Simulation summary

We ran SevenNet-l3i5 (machine-learned potential) on SrMn₂SiGe [Cmcm, No. 63] (remark: doubtful: it relaxed to a cell whose proportions differ from the given one's by over 8%) and found that its volume is 18.6 Å³/atom.
We ran HSE06 hybrid DFT on the (010) surface of Cs2TlAs [Amm2] (11.2 Å film) and found that its mean distance to the nearest neighbour is 3.150 Å, its distance between the film's outermost nuclei is 9.197 Å and its shortest distance between two atoms is 2.798 Å.
When neutral antisite Se on the Te sublattice (Se_Te) in Ge₄S₂SeTe [R3m, No. 160] (32-atom cell, μi = μi(pure element)) is calculated with DFT-LDA (remark: doubtful: it includes the strain energy of another functional's geometry), the formation energy is -0.24 eV.
We ran HSE06+D3(BJ) on a freestanding sheet of Hf₂ZrSnS₈ [Pm, No. 6] (1 layer thick) and found that its theoretical band gap is 1.77 eV.